{"compound": "Mg₆GaSn", "space_group": "P4/mmm", "system": "As_Sn, 1-in-8 replacement", "method": "DFT-PBEsol", "substitution energy [eV]": -0.15}
{"compound": "La3Te4", "space_group": "I-43d", "system": "Cl substituting for Te, 1 in 16", "method": "DFT-HSE06", "remark": "doubtful: it includes the strain energy of another functional's geometry", "substitution energy [eV]": -0.32}